Simulation summary

[r2SCAN meta-GGA] W2MoAu2Si5 (space group Pmmn): computed band gap = 0.00 eV
[HSE06 hybrid DFT] InGaTeSe (space group P-6m2): computed least direct gap = 1.27 eV, computed band gap with spin-orbit coupling = 1.13 eV, density = 4.94 g/cm³, energy above competing phases = 29 meV/atom
[r2SCAN meta-GGA] La4ZrN5 (space group I4), He_i defect: binding energy of one added He atom = -1.51 eV, volume that one added He atom takes up = 4.9 Å³, change of the cell's net moment with one He atom added = 0.00 μB
[r2SCAN+rVV10] Sr3LaSbTe3(1 1 0) surface (space group P4/mmm): surface energy = 0.71 J/m2
[r2SCAN meta-GGA] BaPt4P6 (space group C2/c): net moment = 0.00 μB/atom
[r2SCAN+U] Li2FeO2 (space group Immm): net moment = 0.00 μB/atom
[r2SCAN meta-GGA] Ac4Mg7Ge6 (space group C2/m): bulk modulus = 57 GPa
[r2SCAN+U] zircon-type LaVO4, Vac_O^0 defect: change of the net moment by a vacancy = 2 μB